r2SCAN gives a Si dangling bond (backed by two O and one Si) with added S near the interface of SiO2 on Si0.75Ge0.25(110) strained to Si (1.4 angstroms inside the SiO2 (amorphous) from interface 1) (remark: one site in one model; shallow levels aren't counted; a lower structure may be missing; the passivant also bonds to other atoms) a charge state stable throughout the band gap of Si0.75Ge0.25 of -1 e.
r2SCAN predicts that B on Si's site near the interface of pseudomorphic Si0.75Ge0.25 on Si(001) (z = 7.5 Å into Si, with z = 0 at interface 1) (remark: one site in one model; shallow levels aren't counted) has a charge state stable throughout the band gap of Si0.75Ge0.25 of -1 e.
TASK predicts that the oxygen monovacancy in the near-interface region of HfO2/SiO2 on (001) Si0.75Ge0.25 under Si-matched in-plane strain (in amorphous SiO2, 1.3 Å from interface 1, where SiO2 meets the top (001) surface of Si0.75Ge0.25) (remark: one site in one model; shallow levels aren't counted) has a charge state stable throughout the band gap of Si0.75Ge0.25 of 0.00 e.